According to DFT (r2SCAN), rhombohedral VMnCo4Si2 in R-3m, #166 has a mean screening shift of Co 2p3/2 of 0.01 eV.
According to DFT (r2SCAN), rhombohedral Ti3MnCo4 in R-3m, #166 has a mean screening shift of Co 2p3/2 of 0.01 eV.